[DFT-r2SCAN] α-quartz GeO2 (P3221) (remark: doubtful: it includes the strain energy of another functional's geometry): relative energy vs. the Pbcn polymorph = 49.86 meV atom⁻¹
[MACE-MPA-0 (machine-learned potential)] rh-indium oxide: relative energy vs. the Pbcn polymorph = -23.56 meV atom⁻¹
[DFT (LDA)] bridgmanite (MgSiO3) (Pnma) (remark: doubtful): relative energy vs. the Pbcn polymorph = 101.9 meV atom⁻¹
[MACE-MPA-0+D3(BJ) (machine-learned potential)] orthorhombic aluminum tantalate (AlTaO4) (Cmmm): relative energy vs. the Pbcn polymorph = 45.70 meV atom⁻¹